Q: What does r2SCAN+rVV10 give for F-43m GaN(100) on I23 Bi12SiO20(100)?
A: The work of separation W_sep is 2.85 J/m2, the shortest nearest-neighbour distance across the interface is 1.84 Å and the interfacial dipole is 3.75 eV.

Q: What does r2SCAN+rVV10 give for a film of 1T-PtTe2(0001) on hexagonal MoSe2(0001) (remark: this method failed a lab check: work of separation)?
A: The work of separation W_sep is 0.303 J/m2.

Task: estimate the r2SCAN+rVV10 result for a film of cubic SrTiO3(110) on tetragonal PdS(101), fit 2.
Answer: work of separation W_sep 0.823 J/m2, shortest nearest-neighbour distance across the interface 2.02 Å and interfacial dipole -0.768 eV

Q: What does r2SCAN+rVV10 give for a film of hexagonal MoTe2(0001) on rhombohedral AlF3(0001)?
A: The work of separation W_sep is 0.169 J/m2, the shortest nearest-neighbour distance across the interface is 3.15 Å and the interfacial dipole is -0.142 eV.